Computed values

crystal; symmetry; case; functional; remark; result; measured
epsilon-FeSi; P213; (001) surface, 8.8 Å film; GGA-PBEsol; -; highest spin moment of any atom 1.552 μB; -
MoPt2; -; (001)-cut slab, about 12 Å thick, with Ag for the outermost Pt; GGA-PBEsol; -; computed Eg 0.00 eV; -
LaNiBN; P4/nmm; (001) surface, 7.4 Å film; vdW-DF2; -; computed Eg 0.00 eV; bulk LaNiBN (P4/nmm): band gap 0 eV (a metal, no gap)
TiNbCu2; P2/m, no. 10; -; GGA-PBE; doubtful: it includes the strain energy of another functional's geometry; formation energy 0.01 eV per atom; -
NiCu2; I4/mmm, no. 139; neutral vacant Ni site, 27-atom cell; r²SCAN; doubtful; "density of electronic states g(E) within roughly 0.4 eV on either side of the Fermi level 0.637 states/eV per atom; spin polarization near the Fermi level -32.67 %; total magnetization of the cell 2.505 μB; highest spin moment of any atom 0.417 μB"; -
HfSnSSe3; P3m1, no. 156; -; r2SCAN+rVV10; -; "computed largest energy gap near the Fermi level 0.550 eV; computed energy gap between occupied and unoccupied states 0.550 eV"; -
In4PSb3; Pmm2, no. 25; neutral vacant In site (next to 4 Sb), 32-atom cell, from the pure elements; LAK; doubtful: it includes the strain energy of another functional's geometry; ΔEf 2.15 eV; -
Cs2TeSeO8; I-4m2, no. 119; -; PBE+D3(BJ); -; density of electronic states g(E) within roughly 0.4 eV on either side of the Fermi level 0.816 states/eV per atom; -
Sb2Se2Te; R-3m; sheet, 1 layer; PBE+D4; -; E_vac − E_VBM 5.41 eV; -
InGa3As4; Amm2, no. 38; -; PET-OMat-S (machine-learned potential); -; formation energy -0.29 eV per atom; -
NaTiAsCl; R3m, no. 160; -; LDA; -; "cell length a 3.493 angstrom; unit cell dimension c 21.39 angstrom; D_calc 3.994 g/cm³; avg. NN distance rNN 2.603 angstrom; min. internuclear distance 2.502 angstrom"; -
MgZnO2; -; (110)-cut slab, about 8 Å thick ({100} on the underlying cubic axes); PBE0@PBE; -; computed min. direct gap 5.000 eV; -
ScAlO3; R-3; neutral Al vacancy, 40-atom cell, from the pure elements; LDA; -; ΔEf 13.03 eV; -
In2PAs; I-42d, no. 122; -; PET-OMat-S+D3(BJ) (machine-learned potential); -; formation energy -0.17 eV per atom; -
Cs2PtCl3F3; Fmm2; -; HSEsol; doubtful: it includes the strain energy of another functional's geometry; mixing enthalpy with respect to Fm-3m Cs2PtF6 and Fm-3m Cs2PtCl6 31.52 meV/atom; -
Ti6MoWC2N2; C2, no. 5; -; PBE+rVV10L; -; computed Eg 0.00 eV; -
MgAl7; R-3m, no. 166; -; LDA; -; "cell length a 2.783 angstrom; unit cell dimension c 59.32 angstrom; D_calc 2.669 g/cm³; avg. NN distance rNN 2.783 angstrom; mean Mg–neighbor distance (12 nearest neighbors) 2.877 angstrom"; -
MnFeP2Te6; R3, no. 146; 2D sheet, 2 layers; r2SCAN+rVV10; doubtful: it includes the strain energy of another functional's geometry; energy of cleavage 0.09 J m-2; -
Li3AgPCl (11-20) surface; R3m, no. 160; 3.5 Å film; WC; doubtful: it includes the strain energy of another functional's geometry; surface energy γ 0.48 J m-2; -
LiGe; I41/amd, no. 141; Si substitutional on Ge (site 1 of 2), 16.7% Si; GGA-PBEsol; -; "cell length a 3.993 angstrom; unit cell dimension c 22.77 angstrom; mean dopant-site bond length (CN = 12) 2.745 angstrom; relative change in volume per atom -1.569 %"; -
PdNiGeSi; Pmm2, no. 25; -; GGA-PBE; -; "density of electronic states g(E) within roughly 0.2 eV on either side of the Fermi level 0.314 states/eV per atom; average vF 6.108 10⁵ m/s"; -
Hf2ZrTi2N5; Imm2; -; MS2; doubtful: it includes the strain energy of another functional's geometry; formation energy -1.82 eV per atom; -
KLaTi2O6 (100) surface; I-42m, no. 121; 10.9 Å film; GGA-PBEsol; -; "avg. NN distance rNN 1.991 angstrom; separation of the film's two opposite outermost atomic planes 10.26 angstrom; min. internuclear distance 1.769 angstrom"; -
rutile HfO2; -; -; LAK; -; computed Eg 4.57 eV; HfO2 (monoclinic, P21/c): band gap 5.7 eV
Co2Cu; I4/mmm, no. 139; -; MEAM (force field); -; bulk modulus B 180 GPa; -
MnP-type ZrTe; Pnma; (001) surface, 7.0 Å film; GGA-PBE; -; electron work function 3.85 eV; -
In3Ga4P5As2; Cm, no. 8; -; PET-OMat-S (machine-learned potential); -; "modulus of rigidity (Hill average) 37.12 GPa; VRH-averaged elastic modulus E 92.95 GPa; Poisson's ratio (Voigt–Reuss–Hill average) 0.252; empirically estimated Vickers hardness 5.606 GPa"; -
ReWMo2P4I4; Pm, no. 6; -; rev-vdW-DF2; -; formation energy -0.05 eV per atom; -
Bi3Sb3Se8S; -; 2D sheet; LAK; -; orientationally averaged effective hole mass (harmonic average) 1.120 mₑ; -
CuPt-ordered InAlP2; R3m; -; GGA-PBE; -; computed Eg 1.40 eV; Al0.5In0.5P (alloy, F-43m): smallest direct gap 2.61 eV (film, 6e+17 carriers per cm³, p-type cladding layer in laser structure, photoreflectance)
Zr3Cu2Zn; Fd-3m, no. 227; neutral O interstitial, 24-atom cell; revTPSS; -; density of electronic states g(E) within roughly 0.4 eV on either side of the Fermi level 0.939 states/eV per atom; -
face-centered cubic Ti (110) surface; -; 14.3 Å film; r²SCAN; -; computed Eg 0.00 eV; bulk Ti (P63/mmc): band gap 0 eV (a metal, no gap)